{"compound": "monoclinic Cu2GeO3", "space_group": "C2/m", "method": "HSE06", "ΔHf [eV atom⁻¹]": -1.02}
{"compound": "monoclinic Mg3Ag6Ge4O12", "space_group": "C2/m", "method": "r²SCAN", "bulk elastic modulus [GPa]": 128}
{"compound": "cubic AlN", "space_group": "I-43d", "method": "r²SCAN", "total magnetic moment per atom [μ_B/atom]": 0.00}
{"compound": "trigonal WB2S4", "space_group": "P-3m1", "method": "r²SCAN+rVV10", "calculated density [g/cm3]": 5.06, "formation energy with respect to competing phases [meV/atom]": 14, "cohesive energy Ec [eV atom⁻¹]": 5.42}
{"compound": "(11-2) monoclinic NiV4B4 surface", "space_group": "C2/m", "system": "spin-paired calculation", "method": "r²SCAN", "surface energy per unit area [J/m^2]": 3.69}
{"compound": "monoclinic Re2W2Ca2NaKO16", "space_group": "P2", "method": "r²SCAN", "calculated density [g/cm3]": 5.66, "formation energy with respect to competing phases [meV/atom]": 19, "cohesive energy Ec [eV atom⁻¹]": 5.87}
{"compound": "ScNiZn", "space_group": "Cmcm", "system": "(130) surface, no spin", "method": "r²SCAN", "surface energy per unit area [J/m^2]": 1.49}
{"compound": "orthorhombic Cd3Te2S", "space_group": "Cmc21", "method": "HSE06", "HSE06 minimum same-k energy spacing from the lowest conduction band to the next near the conduction band minimum (up to 5 eV) [eV]": 0.97, "averaged effective mass of the heavier carrier type with the HSE06 hybrid functional [m_e]": 0.92}
{"compound": "R-Nb2O5", "space_group": "C2/m", "system": "temperature: 300", "method": "r²SCAN", "largest eigenvalue of κ_lat (r2SCAN, phonon BTE, T = 300 K) [W/(m K)]": 10.75, "isotopically pure average lattice thermal conductivity at 300 K (r2SCAN, BTE) [W/(m K)]": 9.42, "four-phonon contribution to the total scattering rate of heat-carrying phonons at 300 K (BTE, r2SCAN) [%]": 9.0, "phonon mean free path at 50% cumulative lattice thermal conductivity at 300 K (BTE, r2SCAN) [nm]": 22.6, "lattice contribution to the thermal conductivity along a at 300 K (Boltzmann transport, r2SCAN functional) [W/(m K)]": 7.08, "κ_lat,b (300 K, BTE, r2SCAN) [W/(m K)]": 10.75, "experiment": "Nb2O5 (amorphous): thermal conductivity 1.1 W/(m K) (film, 298 K, after heating to 500 C, picosecond thermoreflectance)"}
{"compound": "monoclinic TiZrMnK6O4F8", "space_group": "C2/m", "method": "r²SCAN+rVV10", "ΔHf [eV atom⁻¹]": -3.13}
{"compound": "SrV2O3", "space_group": "P-3m1", "system": "temperature: 300", "method": "Boltzmann equation in PET-OMat, on a structure that the potential relaxed and DFT didn't", "ratio of coherences' conductivity κC to total lattice thermal conductivity at 300 K (Boltzmann equation, machine-learned force field) [%]": 1.72, "four-phonon scattering fraction for heat-carrying phonons at 300 K (BTE, MLIP) [%]": 9.1, "MFP below which phonons contribute 50% of κ_lat at 300 K (ML potential, BTE) [nm]": 22.2, "κph(300 K) along a from Boltzmann transport with a machine-learned force field [W/(m K)]": 11.02, "lattice contribution to the thermal conductivity along b at 300 K (Boltzmann transport, ML interatomic potential) [W/(m K)]": 11.02, "lattice thermal conductivity along [001] at 300 K obtained by solving the BTE with MLIP force constants [W/(m K)]": 8.49}
{"compound": "vulcanite CuTe", "method": "r²SCAN+D4", "total magnetic moment per atom [μ_B/atom]": 0.00}